Calculated properties

1T-PtTe$_2$, spin polarization neglected by r²SCAN => ρ$_{calc}$ 9.52 g/cm3, atomisation energy per atom 3.84 eV per atom, density of states at the Fermi level 0.383 per eV per atom; vs experiment: PtTe2 (CdI2 type, P-3m1): density = 9.8 g/cm³ (single crystal, slightly Pt-deficient, trace S, hydrostatic weighing)
Mg$_2$SiSe$_4$ (space group No. 62) by r2SCAN+rVV10 => ρ$_{calc}$ 4.03 g/cm3, E$_{hull}$ (compound itself excluded from the hull) -26 meV atom⁻¹, atomisation energy per atom 3.84 eV per atom
ZrSnO3 (space group R-3) by r²SCAN => ρ$_{calc}$ 4.70 g/cm3, E$_{hull}$ (compound itself excluded from the hull) 132 meV atom⁻¹, atomisation energy per atom 6.14 eV per atom
K$_2$Si$_4$O$_9$ (space group No. 176) by r²SCAN => ρ$_{calc}$ 3.08 g/cm3, E$_{hull}$ (compound itself excluded from the hull) -6 meV atom⁻¹, atomisation energy per atom 5.90 eV per atom; vs experiment: K2Si4O9 (phase not stated): density = 2.335 g/cm³
B$_6$As (space group No. 166) by r2SCAN+rVV10 => ρ$_{calc}$ 3.61 g/cm3, E$_{hull}$ (compound itself excluded from the hull) -177 meV atom⁻¹, atomisation energy per atom 6.02 eV per atom; vs experiment: density = 3.583 g/cm³ (boron carbide type, rhombohedral, 300 K, X-ray)
AgGa$_3$As$_2$Se$_2$ (space group No. 5) by r²SCAN => ρ$_{calc}$ 5.43 g/cm3, E$_{hull}$ (compound itself excluded from the hull) 66 meV atom⁻¹, atomisation energy per atom 3.20 eV per atom
In2Ga4O9 (space group C2/m) by r2SCAN+rVV10 => ρ$_{calc}$ 6.23 g/cm3, E$_{hull}$ (compound itself excluded from the hull) 15 meV atom⁻¹, atomisation energy per atom 4.93 eV per atom
MgMo$_3$S$_4$ (space group No. 2) by r²SCAN => ρ$_{calc}$ 5.15 g/cm3, E$_{hull}$ (compound itself excluded from the hull) -16 meV atom⁻¹, atomisation energy per atom 4.79 eV per atom
NiTiTeO6 (space group No. 102) by r2SCAN+U => ρ$_{calc}$ 5.67 g/cm3, E$_{hull}$ (compound itself excluded from the hull) -28 meV atom⁻¹
BiIn$_2$Te$_3$ (space group No. 164) by r2SCAN+rVV10 => ρ$_{calc}$ 7.17 g/cm3, E$_{hull}$ (compound itself excluded from the hull) 54 meV atom⁻¹, atomisation energy per atom 2.85 eV per atom, density of states at the Fermi level 0.40 per eV per atom
YHfCoAs$_2$ (space group No. 186) by r²SCAN => ρ$_{calc}$ 8.45 g/cm3, E$_{hull}$ (compound itself excluded from the hull) 41 meV atom⁻¹, atomisation energy per atom 5.37 eV per atom
Th$_2$Cu$_5$Al$_5$ (space group No. 47) by r²SCAN => ρ$_{calc}$ 7.59 g/cm3, E$_{hull}$ (compound itself excluded from the hull) -10 meV atom⁻¹, atomisation energy per atom 4.56 eV per atom, density of states at the Fermi level 0.27 per eV per atom